Simulation summary

| formula | system | theory | remark | result |
|---|---|---|---|---|
| the reaction Zn(C2H5)2* → Zn(C2H5)* + C2H5* on Ir(111) precovered with 15.5 Zn per nm² | 1.03 nm² cell | optB88-vdW//rev-vdW-DF2 | the same calculation in rev-vdW-DF2 missed its lab check on clean surfaces' barriers | activation barrier relative to the adsorbed reactant 0.19 eV; transition-state energy relative to the gas-phase reactant -0.38 eV; ΔE_a,app (covered − clean), with gas-phase reference states 1.42 eV |
| elementary step Nb(CH3)Cl* + * → Nb(CH3)* + Cl* on NbSi2(10-12) with Si termination | - | rev-vdW-DF2 | this method missed its lab check | activation barrier relative to the adsorbed reactant 0.77 eV |
| cyclo[CH(CH2CH3)CH2CH2CH2CH2CH2]_ads → cyclo[C(CH2CH3)CH2CH2CH2CH2CH2]_ads + H_ads at the molybdenum (111) surface | - | rev-vdW-DF2 | this method missed its lab check | activation barrier relative to the adsorbed reactant 0.55 eV; transition-state energy relative to the gas-phase reactant -0.20 eV |
| reaction Al(CH3CH(CH2)CH3)(CH3CH(CH3)O)* → Al(CH3CH(CH3)O)* + CH3CH(CH2)CH3* on Al-terminated Al3Ti(110) | - | optB88-vdW//rev-vdW-DF2 | the same calculation in rev-vdW-DF2 missed its lab check | activation barrier relative to the adsorbed reactant 1.03 eV |
| elementary step CH3CH2CH2CH2* + * → CH3CH2CHCH2* + H* on Rh(211) | - | RPBE//rev-vdW-DF2 | - | activation barrier relative to the adsorbed reactant 0.20 eV |
| surface reaction Ti(HCl)NCl_ads → TiNCl_ads + HCl_ads at the N/Ti-terminated (100) surface of TiN | - | optB88-vdW//rev-vdW-DF2 | the same calculation in rev-vdW-DF2 missed its lab check; freeing the products takes more than this barrier; a reactant or product has no intact minimum | activation barrier relative to the adsorbed reactant 0.13 eV |
| scission of chemisorbed SiI into I and Si adatoms on Si-terminated TaSi2(10-12) | - | RPBE//rev-vdW-DF2 | the saddle is mainly another motion than the bond's breaking | activation barrier relative to the adsorbed reactant 0.58 eV |
| elementary step CF2C(O)CC(CF3)O* + * → CF3C(O)CC(CF)O* + F* on Cu(111) | - | optB88-vdW//rev-vdW-DF2 | the same calculation in rev-vdW-DF2 missed its lab check | activation barrier relative to the adsorbed reactant 0.75 eV |
| reaction Sc(Me-amd)* → Sc(CH3NC(CH3)NCH2)* + H* on Sc/Si-terminated ScSi(010) (axes c < a < b) | Me-amd: N,N'-dimethylacetamidinate | rev-vdW-DF2 | this method missed its lab check; the program warned about an electronic state; the barrier may be too low, as DFT didn't follow the whole path | activation barrier relative to the adsorbed reactant 1.01 eV |
| elementary step CH3CHC* + * → CH2CHC* + H* on Ru(0001) | - | rev-vdW-DF2 | this method missed its lab check | activation barrier relative to the adsorbed reactant 0.68 eV |
| reaction Ti(N(CH3)2)2Cl2* → Ti(CH3NCH2)(N(CH3)2)Cl2* + H* on Al-terminated γ-TiAl(110) | - | rev-vdW-DF2 | this method missed its lab check | activation barrier relative to the adsorbed reactant 1.35 eV; transition-state energy relative to the gas-phase reactant -0.97 eV |
| the reaction CH3CH2CH3* → CH3CH2CH2* + H* on Ni/Si-terminated NiSi(111) | - | RPBE//rev-vdW-DF2 | the reactant is unbound in this method, so this means little | activation barrier relative to the adsorbed reactant 1.30 eV |